Simulation summary

rock-salt HfC (space group Fm-3m), N substituting for C, 1 in 16
functional: DFT (r2SCAN)
a-axis length: 4.627 Å
mean dopant-site bond length (CN = 6): 2.321 Å
ΔV_atom/V_atom: -0.435 %

AgAlCoPt(110) slab (space group F-43m, No. 216), 6.4-Å-thick slab
functional: MACE-MPA-0 (machine-learned potential)
surface energy: 1.20 J/m^2

berndtite (tin disulfide) (space group P-3m1, No. 164), 2D sheet, 4 layers thick
functional: HSE03
calculated lowest direct band-gap energy E_dir: 2.325 eV
experiment: bulk SnS2 (CdI2 type (C6), P-3m1): smallest direct gap 2.88 eV (direct transition, optical absorption)

As4GaIn4P(010) slab (space group Imm2, No. 44), 6.3-Å-thick slab
functional: DFT-PBE
calculated lowest direct band-gap energy E_dir: 0.636 eV